{"compound": "Cs5Rb6NaO12", "space_group": "#25", "method": "PBE+D3", "remark": "doubtful: the cell and its end members may not have kept one structure", "alloy formation enthalpy from the Pmmn parent compounds CsRbO2 and RbNaO2 [meV/atom]": 18.09}